DFT-r2SCAN run on Cr2O3, (010) film, about 8 Å thick (remark: not the ground state) finished: ionization potential (IP) = 4.43 eV
DFT-HSE06 run on In2PdPtBa [P4/nmm, No. 129], neutral Ba_i, cell size N_atoms = 30 finished: near-Fermi-level density of states (DOS, window half-width ≈ 0.4 eV) = 0.431 states/eV per atom
HISS run on ordered CdS0.4Se0.6 [R3m, No. 160], (11-20)-oriented surface, 6.3 Å thick film finished: ionization potential (IP) = 6.57 eV
DFT-PBEsol run on AuCuCs2I6 [I4/mmm, No. 139] finished: reciprocal of the direction-averaged inverse hole effective mass = 0.297 m0, shear modulus (VRH average) = 6.33 GPa, Young's modulus (Voigt–Reuss–Hill average) = 16.42 GPa, c11 = 25.70 GPa, c12 = 13.16 GPa